Computed values

formula	system	functional	remark	result
amorphous InGaZnO4	O atom (bonded to 1 In, 1 Ga and 2 Zn; 3.45 Å from the defect) at an O vacancy holding one H (charge +1; as H on metal; the missing O was bonded to 2 In, 1 Ga and 1 Zn; nearest metals Ga at 1.7 Å, In at 2.4 Å, Zn at 2.6 Å, In at 2.8 Å and Zn at 3.2 Å)	LAK on r²SCAN geometries	such values missed their lab check; a learned potential made the glass; the sign means little, as η is near 1	quadrupole coupling C_Q of ¹⁷O 2.90 MHz
amorphous In-Ga-Zn oxide (In:Ga:Zn = 2:1:1)	O atom (bonded to 1 In and 3 Zn; 3.16 Å from the defect) at an O vacancy (charge +2; the missing O was bonded to 3 In and 1 Zn; nearest metals In at 2.4 Å, Zn at 2.5 Å, In at 2.6 Å, In at 2.6 Å and In at 3.4 Å)	HSE06 on r²SCAN geometries	such values missed their lab check; a learned potential made the glass	quadrupole coupling C_Q of ¹⁷O -4.16 MHz
amorphous In-Ga-Zn-O (In:Ga:Zn = 3:1:1)	O atom (bonded to 3 In and 1 Zn; 2.59 Å from the defect) at an O vacancy holding two H (charge 0; as two H on metals; the missing O was bonded to 2 In and 2 Zn; nearest metals Zn at 1.9 Å, In at 2.2 Å, Zn at 2.5 Å, In at 2.5 Å and Zn at 3.0 Å)	LAK on r²SCAN geometries	such values missed their lab check; a learned potential made the glass	quadrupole coupling C_Q of ¹⁷O -2.13 MHz
a-In-Zn-O (cation ratio In:Zn = 1:2)	O atom (bonded to 1 In and 3 Zn at 1.92 to 2.18 Å), pristine, quenched model 1	DFT-r2SCAN	such values missed their lab check; a learned potential made the glass	quadrupole coupling C_Q of ¹⁷O -2.67 MHz; field-gradient asymmetry η 0.18
amorphous In-Ga-Zn-O (In:Ga:Zn = 5:1:3)	O atom (bonded to 2 In and 2 Zn; 3.25 Å from the defect) at interstitial H (charge -1; as H on metal; nearest metals In at 1.9 Å, In at 2.1 Å, Ga at 2.2 Å, Zn at 3.0 Å and Zn at 3.1 Å)	DFT-r2SCAN	such values missed their lab check; a learned potential made the glass; usually not the lowest form at this charge	quadrupole coupling C_Q of ¹⁷O -3.84 MHz; field-gradient asymmetry η 0.60
amorphous In2O3	O atom (bonded to 4 In at 2.10 to 2.61 Å), defect-free, quenched sample 4	r²SCAN with semicore states	such values missed their lab check; a learned potential made the glass	quadrupole coupling C_Q of ¹⁷O -3.50 MHz
amorphous In-Zn oxide (In:Zn = 5:1)	O atom (bonded to 3 In; 2.90 Å from the defect) at an O vacancy (charge +2; the missing O was bonded to 4 In; nearest metals In at 2.3 Å, In at 2.5 Å, In at 2.6 Å, In at 2.7 Å and Zn at 3.2 Å)	DFT-r2SCAN	such values missed their lab check; a learned potential made the glass	quadrupole coupling C_Q of ¹⁷O 6.46 MHz; field-gradient asymmetry η 0.73
amorphous In-Ga-Zn oxide (In:Ga:Zn = 1:1:4)	O atom (bonded to 2 In, 1 Ga and 1 Zn; 3.98 Å from the defect) at an O vacancy (charge 0; the missing O was bonded to 1 In and 3 Zn; nearest metals Zn at 1.5 Å, Zn at 1.7 Å, In at 1.9 Å, Zn at 2.5 Å and Zn at 3.6 Å)	DFT-r2SCAN	such values missed their lab check; a learned potential made the glass	quadrupole coupling C_Q of ¹⁷O -3.06 MHz; field-gradient asymmetry η 0.39
amorphous In-Ga-Zn-O (In:Ga:Zn = 3:1:2)	O atom (bonded to 1 In and 3 Zn; 3.69 Å from the defect) at an O vacancy (charge +2; the missing O was bonded to 2 In and 1 Ga; nearest metals Ga at 2.4 Å, In at 2.6 Å, Ga at 3.2 Å, In at 3.3 Å and Zn at 3.4 Å)	HSE06 on r²SCAN geometries	such values missed their lab check; a learned potential made the glass	quadrupole coupling C_Q of ¹⁷O 3.21 MHz
amorphous In-Ga-Zn-O (In:Ga:Zn = 2:1:2)	O atom (of a hydroxyl; neighbours Zn at 2.01 Å (which has 5 O), In at 2.25 Å (4 O); H at 0.981 Å; 0.98 Å from the defect) at interstitial H (charge -1; as a hydroxyl; nearest metals Zn at 2.4 Å, Zn at 2.4 Å, Zn at 2.6 Å, In at 2.9 Å and In at 3.0 Å)	DFT-r2SCAN	such values missed their lab check; a learned potential made the glass; it may ionize in a larger cell; metals trap two of the electrons, and in HSE06 such forms are almost never as stable as charge +1; includes a lasting rearrangement of the glass; the sign means little, as η is near 1	quadrupole coupling C_Q of ¹⁷O -5.64 MHz; field-gradient asymmetry η 0.97
amorphous In-Ga-Zn-O (In:Ga:Zn = 3:2:1)	O atom (bonded to 3 In and 1 Ga; 2.57 Å from the defect) at an O vacancy holding one H (charge +1; as H on metal; the missing O was bonded to 2 In and 2 Ga; nearest metals In at 2.0 Å, Ga at 2.3 Å, In at 2.3 Å, Ga at 2.4 Å and In at 2.9 Å)	HSE06 on r²SCAN geometries	such values missed their lab check; a learned potential made the glass; the sign means little, as η is near 1	quadrupole coupling C_Q of ¹⁷O 1.75 MHz
amorphous In-Ga-Zn oxide (In:Ga:Zn = 2:2:1)	O atom (neighbours In at 2.09 Å (which has 5 O), In at 2.11 Å (5 O), Ga at 2.14 Å (5 O), In at 2.19 Å (6 O); 3.52 Å from the defect) at interstitial H (charge -1; as H on metal; nearest metals In at 1.9 Å, In at 2.0 Å, Zn at 2.5 Å, Ga at 2.7 Å and Zn at 3.1 Å)	HSE06 on r²SCAN geometries	such values missed their lab check; a learned potential made the glass; usually not the lowest form at this charge; includes a lasting rearrangement of the glass	quadrupole coupling C_Q of ¹⁷O -1.54 MHz; field-gradient asymmetry η 0.52
amorphous In-Ga-Zn-O (In:Ga:Zn = 1:3:6)	O atom (bonded to 1 Ga and 3 Zn; 2.99 Å from the defect) at an O vacancy holding one H (charge +1; as H on metal; the missing O was bonded to 2 Ga and 2 Zn; nearest metals Ga at 1.8 Å, Ga at 2.3 Å, Zn at 2.3 Å, Zn at 2.5 Å and Zn at 3.2 Å)	LAK on r²SCAN geometries	such values missed their lab check; a learned potential made the glass	quadrupole coupling C_Q of ¹⁷O -2.24 MHz
a-In-Ga-O (cation ratio In:Ga = 3:1)	O atom (bonded to 3 In at 2.05 to 2.13 Å), pristine, quenched model 3	LAK on r²SCAN geometries	such values missed their lab check; a learned potential made the glass	quadrupole coupling C_Q of ¹⁷O 5.09 MHz
a-Ga-Zn-O (cation ratio Ga:Zn = 1:2)	O atom (bonded to 1 Ga and 2 Zn; 3.13 Å from the defect) at interstitial H (charge -1; as H on metal; nearest metals Zn at 1.6 Å, Zn at 1.6 Å, Zn at 2.6 Å, Zn at 2.8 Å and Zn at 3.5 Å)	LAK on r²SCAN geometries	such values missed their lab check; a learned potential made the glass; usually not the lowest form at this charge; includes a lasting rearrangement of the glass	quadrupole coupling C_Q of ¹⁷O 4.55 MHz
amorphous In-Ga-Zn-O (In:Ga:Zn = 10:1:1)	O atom (bonded to 3 In and 1 Zn; 2.44 Å from the defect) at interstitial H (charge +1; as a hydroxyl; nearest metals Zn at 2.2 Å, In at 2.5 Å, In at 2.6 Å, In at 2.7 Å and In at 2.9 Å)	HSE06 on r²SCAN geometries	such values missed their lab check; a learned potential made the glass	quadrupole coupling C_Q of ¹⁷O 3.23 MHz